Computed values

Formula  Space group  Theory  Remark  Formation enthalpy [eV/atom]  experimental value
Fe2 O4 Si1  Pnma, orthorhombic  DFT-HSE06  -  -2.17  formation enthalpy = -1479.9 kJ/mol (fayalite, 298 K)
Heusler Fe2MnSi  -  DFT-HSE06  -  0.01  -
TeCl4  C2/c  BLYP  it relaxed far from the starting structure  -0.62  formation enthalpy = -77.4 kcal/mol (298 K)
fluorite-type CoSi2  Fm-3m, cubic  AM05  -  -0.61  formation enthalpy = -24.6 kcal/mol, or -0.356 eV/atom (298 K)
antifluorite Li2S  Fm-3m, cubic  optB88-vdW  -  -1.49  formation enthalpy = -441 kJ/mol (298 K)
full-Heusler Cu2MnIn  -  AM05  -  0.09  -
NbBr5  P-1  B3LYP  it relaxed far from the starting structure  -1.06  NbBr5 (phase not stated): formation enthalpy = -556.05 kJ/mol (single crystal, 298 K, direct bromination calorimetry)
CaF2  Fm-3m  PET-OMat (a learned potential that was trained on PBE), at its own relaxed structure and not DFT's  -  -3.92  formation enthalpy = -1228 kJ/mol, or -4.2425 eV/atom (fluorite, 298.15 K)